Simulation summary

DFT (r2SCAN) predicts that a V_O–H pair near the orthorhombic Hf0.5Zr0.5O2(100)/amorphous SiO2 heterointerface (5.9 Å into the orthorhombic Hf0.5Zr0.5O2 from interface 1) (remark: one site in one model; the passivant doesn't stay bonded at the defect; a nearby site is lower; a lower state of another sort isn't counted; its depth differs with its charge; not checked against measurements) has a binding energy (positive if bound) relative to interstitial H 6.2 Å into the orthorhombic Hf0.5Zr0.5O2 (Fermi level at the VBM of orthorhombic Hf0.5Zr0.5O2) of -0.14 eV.